Simulation summary

According to hybrid DFT (HSE06), a pristine Hf–O bond near the a-HfO2/a-SiO2 interface (structural model 2) (0.9 Å into the amorphous HfO2 from interface 1, total charge 0, reaction: among the atoms of Hf-O + H2, a step that breaks Hf-O and H-H and forms Hf-O, Hf-H, Hf-O and O-H) (remark: one path at one site in one model; a more direct path may be much lower; may include a change elsewhere in the stack; not checked against measurements) has a transition-state energy relative to the isolated neutral site and gas-phase H2 of 1.83 eV.
At the RPBE level, a regular Hf-O bond near the interface of orthorhombic Hf0.5Zr0.5O2(100) on amorphous Al2O3 (0.0 Å into the amorphous Al2O3 from interface 1, total charge 0, reaction: among the atoms of Hf-O + H2, a step that breaks Hf-O and H-H and forms Zr-H, Al-H and O-H) (remark: one path at one site in one model; a more direct path may be much lower; more than one step, with one saddle converged; not checked against measurements) shows a transition-state energy relative to the isolated neutral site and gas-phase H2 of 2.69 eV.
According to hybrid DFT (HSE06), normal Si-O bond near the interface of a-Al2O3 on a-SiO2 (0.4 Å into the amorphous Al2O3 from interface 1, total charge 0, reaction: Si-O + H2 → Si-H + H-O) (remark: one path at one site in one model; more than one step, with one saddle converged; not checked against measurements) has a transition-state energy relative to the isolated neutral site and gas-phase H2 of 3.10 eV.
According to r2SCAN+rVV10, an O vacancy near the interface of HfO2 on Si(001) (2.7 Å into the amorphous HfO2 from interface 1, the upper (001) face of Si against HfO2, total charge 0, reaction: the O vacancy + H2 → 2 H on its cations) (remark: one path at one site in one model; the H2 is bound to the site; a doubtful saddle; no saddle lies above both ends; not checked against measurements) has a transition-state energy relative to the isolated neutral site and gas-phase H2 of 0.47 eV.